{"compound": "amorphous In-Ga-Zn oxide (In:Ga:Zn = 1:1:4)", "system": "O atom (bonded to 1 Ga and 3 Zn; 2.92 Å from the defect) at an O vacancy holding two H (charge 0; as two H on metals; the missing O was bonded to 4 Zn; nearest metals Zn at 1.9 Å, Zn at 2.0 Å, Zn at 2.1 Å, Zn at 2.1 Å and Zn at 3.7 Å)", "method": "LAK on r²SCAN geometries", "remark": "such values missed their lab check; a learned potential made the glass; includes a lasting rearrangement of the glass", "electric quadrupole coupling constant C_Q of the O-17 nucleus [MHz]": -1.02}
{"compound": "amorphous multicomponent oxide with In, Ga and Zn cations in a mole ratio of 1:3:2", "system": "O atom (of a hydroxyl; neighbours Ga at 1.88 Å (which has 4 O), Zn at 1.97 Å (4 O), Zn at 2.39 Å (5 O); H at 0.981 Å; 0.98 Å from the defect) at interstitial H (charge +1; as a hydroxyl; nearest metals Ga at 2.3 Å, Zn at 2.4 Å, Zn at 2.7 Å, Zn at 2.7 Å and Ga at 3.2 Å)", "method": "HSE06 on r²SCAN geometries", "remark": "such values missed their lab check; a learned potential made the glass; the sign means little, as η is near 1", "electric quadrupole coupling constant C_Q of the O-17 nucleus [MHz]": 5.53, "quadrupolar asymmetry": 0.96}
{"compound": "amorphous InGaZnO4 quenched at 270 K/ps", "system": "O atom (bonded to 3 In and 1 Zn; 3.16 Å from the defect) at interstitial H (charge +1; as a hydroxyl; nearest metals Zn at 2.4 Å, In at 2.6 Å, Ga at 2.6 Å, In at 2.8 Å and In at 2.9 Å)", "method": "HSE06 on r²SCAN geometries", "remark": "such values missed their lab check; a learned potential made the glass", "electric quadrupole coupling constant C_Q of the O-17 nucleus [MHz]": -2.53}
{"compound": "amorphous In-Ga-Zn oxide (In:Ga:Zn = 2:1:1)", "system": "O atom (bonded to 2 In, 1 Ga and 1 Zn; 2.86 Å from the defect) at interstitial H (charge +1; as a hydroxyl; nearest metals Ga at 2.4 Å, In at 2.5 Å, Zn at 2.6 Å, In at 2.6 Å and Zn at 3.0 Å)", "method": "LAK on r²SCAN geometries", "remark": "such values missed their lab check; a learned potential made the glass", "electric quadrupole coupling constant C_Q of the O-17 nucleus [MHz]": 2.06}
{"compound": "amorphous multicomponent oxide with In, Ga and Zn cations in a mole ratio of 10:1:1", "system": "O atom (bonded to 2 In and 1 Ga; 3.97 Å from the defect) at interstitial H (charge -1; as a hydroxyl; nearest metals In at 2.6 Å, In at 2.6 Å, In at 2.6 Å, In at 2.7 Å and In at 3.4 Å)", "method": "HSE06 on r²SCAN geometries", "remark": "such values missed their lab check; a learned potential made the glass; it may ionize in a larger cell; metals trap two of the electrons, and in HSE06 such forms are almost never as stable as charge +1", "electric quadrupole coupling constant C_Q of the O-17 nucleus [MHz]": 4.83}
{"compound": "amorphous Ga-Zn oxide (Ga:Zn = 1:1)", "system": "O atom (bonded to 1 Ga and 3 Zn; 2.70 Å from the defect) at an O vacancy (charge 0; the missing O was bonded to 2 Ga and 2 Zn; nearest metals Ga at 1.4 Å, Ga at 1.6 Å, Zn at 2.3 Å, Zn at 2.8 Å and Zn at 2.9 Å)", "method": "r2SCAN", "remark": "such values missed their lab check; a learned potential made the glass", "electric quadrupole coupling constant C_Q of the O-17 nucleus [MHz]": 2.35, "quadrupolar asymmetry": 0.88}
{"compound": "amorphous multicomponent oxide with In, Ga and Zn cations in a mole ratio of 5:1:6", "system": "O atom (bonded to 2 In and 1 Zn; to 2 In and 2 Zn without the defect; 3.51 Å from the defect) at interstitial H (charge -1; as a hydroxyl; nearest metals In at 2.6 Å, In at 2.7 Å, In at 2.7 Å, Zn at 2.8 Å and Ga at 2.9 Å)", "method": "HSE06 on r²SCAN geometries", "remark": "such values missed their lab check; a learned potential made the glass; metals trap two of the electrons, and in HSE06 such forms are almost never as stable as charge +1; includes a lasting rearrangement of the glass", "electric quadrupole coupling constant C_Q of the O-17 nucleus [MHz]": 4.24}
{"compound": "amorphous In-Ga-Zn oxide (In:Ga:Zn = 3:1:2)", "system": "O atom (of a hydroxyl; neighbours Zn at 2.09 Å (which has 4 O), In at 2.20 Å (5 O), In at 2.33 Å (6 O); H at 0.984 Å; 0.98 Å from the defect) at interstitial H (charge -1; as a hydroxyl; nearest metals Zn at 2.3 Å, Zn at 2.5 Å, In at 2.8 Å, In at 2.8 Å and Zn at 2.9 Å)", "method": "HSE06 on r²SCAN geometries", "remark": "such values missed their lab check; a learned potential made the glass; it may ionize in a larger cell; metals trap two of the electrons, and in HSE06 such forms are almost never as stable as charge +1", "electric quadrupole coupling constant C_Q of the O-17 nucleus [MHz]": -4.93, "quadrupolar asymmetry": 0.20}
{"compound": "amorphous In-Ga-Zn oxide (In:Ga:Zn = 5:1:3)", "system": "O atom (bonded to 2 In and 2 Zn; 3.35 Å from the defect) at an O vacancy holding one H (charge +1; as H on metal; the missing O was bonded to 2 In and 1 Zn; nearest metals In at 2.1 Å, In at 2.1 Å, Zn at 2.2 Å, In at 3.2 Å and Zn at 3.2 Å)", "method": "LAK on r²SCAN geometries", "remark": "such values missed their lab check; a learned potential made the glass", "electric quadrupole coupling constant C_Q of the O-17 nucleus [MHz]": 2.13}
{"compound": "amorphous multicomponent oxide with In, Ga and Zn cations in a mole ratio of 3:2:1", "system": "O atom (bonded to 2 In, 1 Ga and 1 Zn at 1.99 to 2.26 Å), defect-free, quenched sample 1", "method": "r²SCAN with semicore states", "remark": "such values missed their lab check; a learned potential made the glass", "electric quadrupole coupling constant C_Q of the O-17 nucleus [MHz]": 2.12}
{"compound": "amorphous In2O3", "system": "O atom (neighbours In at 2.03 Å (which has 5 O), In at 2.21 Å (5 O), In at 2.29 Å (6 O), In at 2.29 Å (6 O); 2.66 Å from the defect) at an O vacancy holding one H (charge +1; as H on metal; the missing O was bonded to 4 In; nearest metals In at 1.9 Å, In at 2.2 Å, In at 2.3 Å, In at 2.5 Å and In at 3.7 Å)", "method": "LAK on r²SCAN geometries", "remark": "such values missed their lab check; a learned potential made the glass", "electric quadrupole coupling constant C_Q of the O-17 nucleus [MHz]": 2.85, "quadrupolar asymmetry": 0.49}
{"compound": "a-InGaO (In:Ga = 1:1)", "system": "O atom (bonded to 3 In and 1 Ga at 1.83 to 2.58 Å), defect-free, quenched sample 3", "method": "r²SCAN with semicore states", "remark": "such values missed their lab check; a learned potential made the glass", "electric quadrupole coupling constant C_Q of the O-17 nucleus [MHz]": -3.22}
{"compound": "amorphous multicomponent oxide with In, Ga and Zn cations in a mole ratio of 4:1:1", "system": "O atom (bonded to 3 In and 1 Ga at 2.02 to 2.30 Å), defect-free, quenched sample 4", "method": "HSE06 on r²SCAN geometries", "remark": "such values missed their lab check; a learned potential made the glass", "electric quadrupole coupling constant C_Q of the O-17 nucleus [MHz]": -2.35}
{"compound": "amorphous multicomponent oxide with In, Ga and Zn cations in a mole ratio of 4:2:3", "system": "O atom (bonded to 2 In and 2 Zn at 1.94 to 2.17 Å), defect-free, quenched sample 2", "method": "LAK on r²SCAN geometries", "remark": "such values missed their lab check; a learned potential made the glass", "electric quadrupole coupling constant C_Q of the O-17 nucleus [MHz]": 3.41}
{"compound": "a-InGaO (In:Ga = 3:1)", "system": "O atom (bonded to 4 In; 3.98 Å from the defect) (the lower in coupling of 2 such) at an O vacancy holding two H (charge +2; as one H on metal and a hydroxyl; the missing O was bonded to 1 In and 2 Ga; nearest metals Ga at 1.7 Å, Ga at 2.2 Å, In at 2.4 Å, In at 3.2 Å and Ga at 3.4 Å)", "method": "HSE06 on r²SCAN geometries", "remark": "such values missed their lab check; a learned potential made the glass; includes a lasting rearrangement of the glass", "electric quadrupole coupling constant C_Q of the O-17 nucleus [MHz]": -1.43}
{"compound": "amorphous In-Zn oxide (In:Zn = 1:3)", "system": "O atom (bonded to 2 In and 2 Zn; 2.63 Å from the defect) at an O vacancy (charge +2; the missing O was bonded to 4 In; nearest metals In at 2.2 Å, In at 2.5 Å, In at 2.6 Å, In at 2.6 Å and Zn at 2.9 Å)", "method": "r2SCAN", "remark": "such values missed their lab check; a learned potential made the glass", "electric quadrupole coupling constant C_Q of the O-17 nucleus [MHz]": 3.95, "quadrupolar asymmetry": 0.69}
{"compound": "amorphous In-Ga oxide (In:Ga = 1:5)", "system": "O atom (bonded to 3 Ga at 1.82 to 2.08 Å), defect-free, quenched sample 2", "method": "r²SCAN with semicore states", "remark": "such values missed their lab check; a learned potential made the glass", "electric quadrupole coupling constant C_Q of the O-17 nucleus [MHz]": -4.48}
{"compound": "a-Ga2O3", "system": "O atom (bonded to 3 Ga at 1.81 to 1.88 Å), defect-free, quenched sample 2", "method": "r2SCAN", "remark": "such values missed their lab check; a learned potential made the glass", "electric quadrupole coupling constant C_Q of the O-17 nucleus [MHz]": 5.11, "quadrupolar asymmetry": 0.81}
{"compound": "amorphous multicomponent oxide with In, Ga and Zn cations in a mole ratio of 1:2:1", "system": "O atom (bonded to 2 In and 2 Zn; 3.03 Å from the defect) at an O vacancy holding one H (charge -1; as H on metal; the missing O was bonded to 3 In and 1 Ga; nearest metals Ga at 2.3 Å, In at 2.3 Å, In at 2.4 Å, In at 2.5 Å and Zn at 3.1 Å)", "method": "LAK on r²SCAN geometries", "remark": "such values missed their lab check; a learned potential made the glass; it may ionize in a larger cell; metals trap two of the electrons, and in HSE06 such forms are almost never as stable as charge +1; includes a lasting rearrangement of the glass", "electric quadrupole coupling constant C_Q of the O-17 nucleus [MHz]": 1.98}
{"compound": "amorphous multicomponent oxide with In, Ga and Zn cations in a mole ratio of 1:1:2", "system": "O atom (bonded to 1 In and 3 Zn; 2.92 Å from the defect) at an O vacancy holding one H (charge -1; as H on metal; the missing O was bonded to 2 In and 2 Zn; nearest metals In at 1.7 Å, Zn at 1.9 Å, Zn at 2.0 Å, Zn at 2.6 Å and Zn at 3.3 Å)", "method": "r2SCAN", "remark": "such values missed their lab check; a learned potential made the glass; it may ionize in a larger cell; metals trap two of the electrons, and in HSE06 such forms are almost never as stable as charge +1; includes a lasting rearrangement of the glass", "electric quadrupole coupling constant C_Q of the O-17 nucleus [MHz]": 1.24, "quadrupolar asymmetry": 0.75}
{"compound": "amorphous multicomponent oxide with In, Ga and Zn cations in a mole ratio of 2:2:1", "system": "O atom (bonded to 3 In and 1 Ga at 2.02 to 2.46 Å), defect-free, quenched sample 5", "method": "LAK on r²SCAN geometries", "remark": "such values missed their lab check; a learned potential made the glass", "electric quadrupole coupling constant C_Q of the O-17 nucleus [MHz]": 2.74}